formula	space group	system	functional	result
MoO3	Cc	-	TASK	median energy of optical transitions 5.408 eV
SiCl4	I-43m	at 1 GPa	HSE06+BSE	median energy of optical transitions 9.786 eV
PtTl2F6 (platinum thallium fluoride)	No. 164	-3% uniaxial strain parallel to [1-100]	r²SCAN	median energy of optical transitions 7.175 eV; strain energy 1.836 meV per atom; tension-positive uniaxial stress -1.022 GPa
Mg2SnO4	C2/m	-	GGA-PBEsol	median energy of optical transitions 8.880 eV
GeS	No. 129	-	rev-vdW-DF2	median energy of optical transitions 2.064 eV
Cd3SnSi2O8	No. 12	fixed Mg3SnSi2O8 cell	r²SCAN	median energy of optical transitions 8.160 eV
CoSnTe (cobalt tin telluride)	No. 14	fixed RhSnTe cell	r²SCAN	median energy of optical transitions 1.726 eV
Ga6TeSe2S3	P3m1	-	r2SCAN+D3(BJ)	median energy of optical transitions 5.274 eV
MgPb3Se3Te	No. 25	-	N12	median energy of optical transitions 2.569 eV
ST12 Si	-	-	r²SCAN	median energy of optical transitions 3.269 eV
YGeTaO6	No. 149	biaxially strained by -1% in the (0001) plane	GGA-PBEsol	median energy of optical transitions 8.570 eV; strain energy 2.865 meV per atom; direction-averaged in-plane stress σip (positive for tension) -3.533 GPa
In2Te3 (indium telluride)	No. 109	-	r²SCAN	median energy of optical transitions 4.414 eV